Task: estimate the r2SCAN+U result for Mn2ZrO4 [P4122].
Answer: density 4.92 g/cm³ and energy above competing phases 25 meV/atom

Task: estimate the r2SCAN+rVV10 result for Co₂Sb₄Zn₃ [C2/m] (remark: the magnetic order is undecided).
Answer: largest atomic moment 0.25 μB, magnetisation 0.00 T, size of the spin polarisation at Fermi level 0.00 % and lead of parallel spins over the best other order -2 meV per magnetic atom

Task: estimate the r2SCAN result for MoV (221) [Fd-3m].
Answer: surface energy 3.18 J/m2

Task: estimate the r2SCAN result for Al₂Mn₃ [R3].
Answer: largest atomic moment 3.56 μB, magnetisation 0.00 T, size of the spin polarisation at Fermi level 0.00 % and lead of parallel spins over the best other order -101 meV per magnetic atom